Computed values

At the r2SCAN level, NbGeO4 in Cmmm (1 + 1 superlattice) shows a mass per unit volume of 6.018 g/cm3, an avg. NN distance r<sub>NN</sub> of 1.914 Å, a lattice parameter a of 6.547 Å, a lattice constant b of 6.658 Å, a c-axis length of 2.906 Å and an average distance d<sub>avg</sub> from Ge to the 6 nearest atoms of 1.905 Å.
According to r2SCAN, hcp In has a mass per unit volume of 7.185 g/cm3 and an average distance d<sub>avg</sub> from In to the 12 nearest atoms of 3.349 Å. Measurements on In (face-centered tetragonal, I4/mmm) find a density of 7280 kg/m³ (293 K).
At the r²SCAN+D3(BJ) level, USbAsO<sub>6</sub> in #12 (2 + 2 superlattice) shows a mass per unit volume of 6.826 g/cm3, an avg. NN distance r<sub>NN</sub> of 1.861 Å, a lattice parameter a of 13.22 Å, a lattice constant b of 3.982 Å, a c-axis length of 10.05 Å and a conventional-cell β of 102.8 °.
At the r2SCAN level, intermetallic Sc<sub>2</sub>Ru in #123 shows a mass per unit volume of 5.407 g/cm3, a lattice parameter a of 3.236 Å, a c-axis length of 11.21 Å and an average distance d<sub>avg</sub> from Sc to the 8 nearest atoms of 3.010 Å.
According to PBEsol, LaYFe2C4 in P1 (2 + 2 superlattice) (remark: doubtful) has a mass per unit volume of 6.429 g/cm3, an avg. NN distance r<sub>NN</sub> of 1.842 Å, a lattice parameter a of 3.736 Å, a lattice constant b of 3.742 Å, a c-axis length of 14.53 Å and an average distance d<sub>avg</sub> from Y to the 14 nearest atoms of 2.803 Å.
According to r2SCAN, intermetallic Zr<sub>8</sub>Rh<sub>2</sub>CuAg in #51 (2 + 2 superlattice) has a mass per unit volume of 7.758 g/cm3, an avg. NN distance r<sub>NN</sub> of 2.857 Å, a lattice parameter a of 10.86 Å, a lattice constant b of 4.681 Å, a c-axis length of 9.326 Å and an average distance d<sub>avg</sub> from Cu to the 8 nearest atoms of 2.851 Å.
According to r2SCAN, ordered Ti<sub>3</sub>Ta<sub>0.5</sub>Nb<sub>0.5</sub> in #25 (1 + 1 superlattice) has a mass per unit volume of 6.676 g/cm3, an avg. NN distance r<sub>NN</sub> of 2.766 Å, a lattice parameter a of 4.715 Å, a lattice constant b of 5.629 Å, a c-axis length of 5.259 Å and an average distance d<sub>avg</sub> from Nb to the 12 nearest atoms of 2.930 Å.
According to HSE06, In<sub>2</sub>Ga<sub>2</sub>P<sub>2</sub>AsSb in #5 (3 + 3 superlattice) has a mass per unit volume of 5.101 g/cm3, an avg. NN distance r<sub>NN</sub> of 2.500 Å, a lattice parameter a of 8.311 Å, a lattice constant b of 35.43 Å, a c-axis length of 5.881 Å and a conventional-cell β of 134.9 °.
According to HSE06+D3, PNBrCl in #8 (2 + 2 superlattice) has a mass per unit volume of 2.470 g/cm3, an avg. NN distance r<sub>NN</sub> of 1.824 Å, a lattice parameter a of 7.069 Å, a lattice constant b of 12.41 Å, a c-axis length of 9.832 Å and a conventional-cell β of 90.14 °.
According to r2SCAN, intermetallic Fe<sub>3</sub>Ru in #194 has a mass per unit volume of 10.29 g/cm3, an avg. NN distance r<sub>NN</sub> of 2.438 Å, a lattice parameter a of 5.029 Å, a c-axis length of 3.960 Å and an average distance d<sub>avg</sub> from Ru to the 12 nearest atoms of 2.501 Å.
According to r2SCAN, intermetallic Pt<sub>2</sub>Rh<sub>2</sub>CuAl<sub>3</sub> in #25 (2 + 2 superlattice) has a mass per unit volume of 11.34 g/cm3, an avg. NN distance r<sub>NN</sub> of 2.571 Å, a lattice parameter a of 3.241 Å, a lattice constant b of 8.166 Å, a c-axis length of 8.198 Å and an average distance d<sub>avg</sub> from Rh to the 8 nearest atoms of 2.594 Å.
According to r2SCAN, Hf2ZrTiN2 in Pm (1 + 1 superlattice) has a mass per unit volume of 9.673 g/cm3, an avg. NN distance r<sub>NN</sub> of 2.189 Å, a lattice parameter a of 5.104 Å, a lattice constant b of 3.190 Å, a c-axis length of 5.525 Å and a conventional-cell β of 90.03 °.
At the r2SCAN level, orthorhombic AlAu2Ga4InLa2 in Pmm2, orthorhombic (superlattice period 1 + 1) shows a mass per unit volume of 8.504 g/cm3, an avg. NN distance r<sub>NN</sub> of 2.705 Å, a lattice parameter a of 4.383 Å, a lattice constant b of 4.398 Å, a c-axis length of 11.07 Å and an average distance d<sub>avg</sub> from In to the 4 nearest atoms of 2.720 Å.
At the r2SCAN level, Hf<sub>3</sub>Zr<sub>3</sub>CN in #143 (1 + 1 superlattice) shows a mass per unit volume of 9.526 g/cm3, an avg. NN distance r<sub>NN</sub> of 2.254 Å, a lattice parameter a of 5.650 Å, a c-axis length of 5.266 Å, an average distance d<sub>avg</sub> from Hf to the 2 nearest atoms of 2.241 Å and an average distance d<sub>avg</sub> from Zr to the 2 nearest atoms of 2.292 Å.
According to r2SCAN, VCrW6 in Pmmm (1 + 1 superlattice) has a mass per unit volume of 16.59 g/cm3, an avg. NN distance r<sub>NN</sub> of 2.680 Å, a lattice parameter a of 3.118 Å, a lattice constant b of 4.412 Å, a c-axis length of 8.774 Å and an average distance d<sub>avg</sub> from V to the 8 nearest atoms of 2.696 Å.
At the HSE06 level, BaSrCa<sub>4</sub>SeTe<sub>5</sub> in #8 (1 + 1 superlattice) shows a mass per unit volume of 4.481 g/cm3, an avg. NN distance r<sub>NN</sub> of 3.151 Å, a lattice parameter a of 7.943 Å, a lattice constant b of 13.76 Å, a c-axis length of 7.936 Å and a conventional-cell β of 109.6 °.